orthorhombic NbPdZn [#63] by r2SCAN => reflectance (450 nm) 51 %, reflectance (550 nm) 63 %, reflectance (633 nm) 68 %, reflectance (650 nm) 69 %
cubic YRh2In [#225] by r2SCAN => reflectance (450 nm) 45 %, reflectance (550 nm) 49 %, reflectance (633 nm) 41 %, reflectance (650 nm) 42 %
orthorhombic Ca7Ag3N2 [#65] by r2SCAN => reflectance (450 nm) 37 %, reflectance (550 nm) 32 %, reflectance (633 nm) 26 %, reflectance (650 nm) 26 %
tetragonal Mg4Rh5Sn [#123] by r2SCAN => reflectance (450 nm) 48 %, reflectance (550 nm) 58 %, reflectance (633 nm) 59 %, reflectance (650 nm) 58 %
Ta3W3Mo2 [Immm] by r2SCAN => reflectance (450 nm) 55 %, reflectance (550 nm) 56 %, reflectance (633 nm) 59 %, reflectance (650 nm) 60 %
Sr2Sn3 [P4/mbm] by r2SCAN => reflectance (450 nm) 41 %, reflectance (550 nm) 55 %, reflectance (633 nm) 57 %, reflectance (650 nm) 57 %
Mg3Au2Ga [Immm] by r2SCAN => reflectance (450 nm) 70 %, reflectance (550 nm) 77 %, reflectance (633 nm) 79 %, reflectance (650 nm) 79 %
tetragonal WRhPt [#107] by r2SCAN => reflectance (450 nm) 64 %, reflectance (550 nm) 65 %, reflectance (633 nm) 71 %, reflectance (650 nm) 71 %
tetragonal MoCr2Ga [#131] by r2SCAN => reflectance (450 nm) 52 %, reflectance (550 nm) 54 %, reflectance (633 nm) 53 %, reflectance (650 nm) 53 %
orthorhombic Mg6AgIn5 [#65] by r2SCAN => reflectance (450 nm) 83 %, reflectance (550 nm) 83 %, reflectance (633 nm) 78 %, reflectance (650 nm) 77 %
Ag2Zn3Al2 [C2/m] by r2SCAN => reflectance (450 nm) 79 %, reflectance (550 nm) 77 %, reflectance (633 nm) 76 %, reflectance (650 nm) 76 %
VMo2Si [P42/mmc] by r2SCAN => reflectance (450 nm) 57 %, reflectance (550 nm) 61 %, reflectance (633 nm) 63 %, reflectance (650 nm) 63 %